Simulation summary

the reaction CH2CCH* + O* → CHCCH* + OH* on Ir(100) / rev-vdW-DF2 (remark: not checked against measurements) / energy of reaction with all species adsorbed separately: 0.31 eV
fluorine-passivated α-Al2O3(0001) with 15.3 fluorine atoms per nm², ligand transfer F* + In(CH3)3 → CH3* + InF(CH3)2, which hands CH3 to a top Al atom (originally bonded to 3 O and 3 F), 1.37 nm² cell / r2SCAN+rVV10 (remark: this method missed its lab check on barriers) / intrinsic activation energy (relative to the adsorbed reactant): 1.34 eV / energy of the transition state relative to the isolated reactants: 0.89 eV / E_a,rev (from the adsorbed products): 0.60 eV / overall activation energy with desorption included, taken as the largest climb from any state to a later one: 2.09 eV